DFT results

According to PBEsol, hexagonal cesium arsenate (P63) (remark: doubtful) has a unit-cell edge length a of 9.411 Å and a c of 6.023 Å.

According to r2SCAN, CuPt-ordered Ga0.5Al0.5As (P = 0.5 GPa) has a unit-cell edge length a of 4.003 Å, a c of 19.61 Å, a calculated density of 4.514 g/cm^3, an average nearest-neighbour interatomic distance of 2.450 Å, a minimum first-shell distance around Ga of 2.452 Å and a first-shell Ga bond distance (max.) of 2.454 Å.

According to r2SCAN, HfZrV10 (C2/m) (+0.8% biaxial strain in the (001) plane) has a unit-cell edge length a of 9.059 Å, a lattice constant b of 6.216 Å, a c of 6.731 Å, a calculated density of 7.251 g/cm^3, an average nearest-neighbour interatomic distance of 2.514 Å and a minimum first-shell distance around Zr of 2.747 Å.

According to PBEsol, monoclinic Al3 Sb1 Te2 (C2/m) has a unit-cell edge length a of 7.016 Å, a lattice constant b of 12.21 Å, a c of 4.071 Å, a calculated density of 5.338 g/cm^3, an average nearest-neighbour interatomic distance of 2.841 Å and an average bond length from Sb to its 6 closest atoms of 2.831 Å.

At the r2SCAN level, tetragonal Cd1 Mg1 Sc8 Zr2 (I4/mmm) ((110) plane strained biaxially by -0.8%) shows a unit-cell edge length a of 4.573 Å, a c of 26.94 Å, a calculated density of 4.002 g/cm^3, an average nearest-neighbour interatomic distance of 3.151 Å, a minimum first-shell distance around Mg of 3.115 Å and a first-shell Mg bond distance (max.) of 3.255 Å.

Experimentally, Mo3Al (Pm-3n) has a = 4.95 Å (A15) and a density of 8.2 g/cm³. At the PBEsol level, A15 Mo3Al shows a unit-cell edge length a of 4.923 Å, a calculated density of 8.766 g/cm^3 and an average nearest-neighbour interatomic distance of 2.534 Å.

In experiments on AlPO4 (rhombohedral), the density is 2.56 g/cm³ (298 K). At the r2SCAN level, CrVO4-type aluminum phosphate shows a unit-cell edge length a of 5.101 Å, a lattice constant b of 7.561 Å, a c of 5.981 Å, a calculated density of 3.511 g/cm^3 and an average nearest-neighbour interatomic distance of 1.575 Å.

As measured, SbSI (Pnma) has a density of 5.33 g/cm³ (308 K, X-ray). According to r2SCAN+D3(BJ), monoclinic antimony sulfoiodide (C2/m) has a unit-cell edge length a of 12.70 Å, a lattice constant b of 4.073 Å, a c of 8.911 Å, a calculated density of 5.084 g/cm^3, an average nearest-neighbour interatomic distance of 2.688 Å and a β (conventional cell) of 127.3 degrees.

According to r2SCAN, orthorhombic Cs2 O5 P2 S1 (Imm2) ((001) plane strained biaxially by -2%) has a unit-cell edge length a of 6.661 Å, a lattice constant b of 8.375 Å, a c of 8.315 Å, a calculated density of 3.149 g/cm^3, an average nearest-neighbour interatomic distance of 1.937 Å and a minimum first-shell distance around S of 2.137 Å.

Experiment gives unstrained Cu2 O2 Sr1 (I41/amd) a = 5.48 Å (single crystal, X-ray diffraction) and a density of 5.54 g/cm³ (single crystal, X-ray density, X-ray diffraction). At the r2SCAN level, tetragonal Cu2 O2 Sr1 (I41/amd) (+2% uniaxial deformation along [001]) shows a unit-cell edge length a of 5.406 Å, a c of 10.04 Å, a calculated density of 5.584 g/cm^3, an average nearest-neighbour interatomic distance of 1.980 Å, a minimum first-shell distance around Cu of 1.849 Å and a first-shell Cu bond distance (max.) of 1.849 Å.

At the r2SCAN level, Mg3ZnO4 (R-3m) (-0.5% uniaxial strain along [0001]) shows a unit-cell edge length a of 2.986 Å, a c of 29.03 Å, a calculated density of 4.496 g/cm^3, an average nearest-neighbour interatomic distance of 2.098 Å, a minimum first-shell distance around O of 2.087 Å and a first-shell O bond distance (max.) of 2.133 Å.

According to r2SCAN, trigonal ordered Sn1.5Si1.5Pb (P3m1) has a unit-cell edge length a of 4.407 Å, a c of 14.52 Å, a calculated density of 5.812 g/cm^3, an average nearest-neighbour interatomic distance of 2.641 Å, a minimum first-shell distance around Sn of 2.602 Å and a first-shell Sn bond distance (max.) of 2.932 Å.

According to r2SCAN, hexagonal Cr3 Ta4 (P6/mmm) (+1.2% uniaxial deformation along [0001]) has a unit-cell edge length a of 4.852 Å, a c of 5.300 Å, a calculated density of 13.52 g/cm^3, an average nearest-neighbour interatomic distance of 2.591 Å, a minimum first-shell distance around Cr of 2.426 Å and a first-shell Cr bond distance (max.) of 2.426 Å.

According to r2SCAN, orthorhombic Fe5 Ga1 (Cmmm) ((001) plane strained biaxially by -1.6%) has a unit-cell edge length a of 3.917 Å, a lattice constant b of 11.71 Å, a c of 3.141 Å, a calculated density of 8.043 g/cm^3, an average nearest-neighbour interatomic distance of 2.489 Å and a minimum first-shell distance around Ga of 2.510 Å.

According to r2SCAN+D3(BJ), triclinic Ga1 H1 S1 (P1) has a unit-cell edge length a of 3.575 Å, a lattice constant b of 3.575 Å, a c of 10.18 Å, a calculated density of 3.028 g/cm^3, an average nearest-neighbour interatomic distance of 1.798 Å and an average bond length from S to its 3 closest atoms of 2.326 Å.

At the r2SCAN level, hexagonal Ag1 Al2 Au1 O4 (P-6m2) (+3% uniaxial deformation along [0001]) shows a unit-cell edge length a of 2.875 Å, a c of 12.61 Å, a calculated density of 7.780 g/cm^3, an average nearest-neighbour interatomic distance of 1.987 Å, a minimum first-shell distance around Ag of 2.173 Å and a first-shell Ag bond distance (max.) of 2.173 Å.